DFT results

Q: What does HSEsol give for a (010) slab of NaLiH$_4$N$_2$ (Fdd2) (8.4 Å film)?
A: The electron affinity (EA) is 1.42 eV.